DFT results

C14H8Fe2N6O4S4 in P-1, at 2 GPa by TM -> largest on-site spin moment 1.985 μB
Nb5Mn in P4/mmm by MS-B86bl -> density of states within about 0.2 eV of the Fermi energy 0.948 states/eV per atom
intermetallic Y₂Mn₃CoSn₄ in P4̄m2 by GGA-PBEsol -> magnetization M 0.7 μB per atom
calcium lead telluride (CaPb₂Te₃) in P3̄m1 by r²SCAN -> V/N 34 A^3/atom
intermetallic Fe₂PtAl₃ in P4/mmm, [100] axis strained uniaxially by -2% by LDA -> density of states within about 0.2 eV of the Fermi energy 0.721 states/eV per atom, spin polarization near E_F -33.59 %, largest on-site spin moment 0.255 μB
titanium tantalum aluminum carbide (Ti₃TaAl₂C₂) in P3m1, +1.5% (101̄0) biaxial strain by PET-OMAD-S (machine-learned potential) -> V/N 14 A^3/atom
Ga₄P₃Bi in I4̄2m by GGA-PBEsol -> compression modulus 70 GPa
intermetallic Ag₅Au₂ in C2/m, +2% biaxial strain parallel to (100), zero out-of-plane strain by GGA-PBEsol -> density of states within about 0.2 eV of the Fermi energy 0.272 states/eV per atom, E_strained − E_unstrained 11.08 meV atom⁻¹, direction-averaged in-plane stress σ_ip (positive for tension) 5.057 GPa
C₁₀H₈Cl₂F₂N₂Pt in P1̄, under 1.5 GPa by optPBE-vdW (remark: doubtful) -> hole effective mass m_h* harmonically averaged over directions 6.992 m0
rubidium potassium lithium antimonide (Rb₃K₂LiSb₂) in R3̄m by mBJ -> conduction-band effective mass 0.25 m0
PdAu4 in Immm by r²SCAN -> formation energy per atom -0.1 eV per atom
W₂TiSe₄Te₂ in P3m1 by HSE -> density of states within about 0.2 eV of the Fermi energy 0.193 states/eV per atom
intermetallic HfTi₅Sn₄ in P4/m by HSEsol -> density of states within about 0.2 eV of the Fermi energy 0.579 states/eV per atom
Pd₄Zr₂HfGe₂Si₂ in Immm by HSEsol -> V/N 16 A^3/atom
MnPtSe3S in Pm, spins 120° spiral by optB86b-vdW -> density of states within about 0.4 eV of the Fermi energy 0.466 states/eV per atom, largest on-site spin moment 2.768 μB, energy relative to the ferromagnetically initialized state -12.45 meV per Mn atom
Y2SnGeO7 in Cm by SG4 -> calculated E_g 3.4 eV